Calculated properties

Crystal; Case; Method; Reacting Zr-N distance at the transition state (shorter of two) [Å]; Reacting Zr-N distance at the transition state (longer of two) [Å]; Reacting N-W distance at the transition state [Å]
bare (110) face of tungsten; "reaction [C5H14NSi]* + Zr(NMe2)4 → NMe2* + [C5H14NSi]Zr(NMe2)3* (Zr(NMe2)4 = tetrakis(dimethylamido)zirconium) at a full inhibitor layer of (dimethylamino)trimethylsilane (bound by SiMe3(NMe2) → SiC5H14N* + ½ H2; 2.0 per nm²), 1.48 nm² supercell"; r2SCAN+rVV10; 2.56; 2.99; 2.20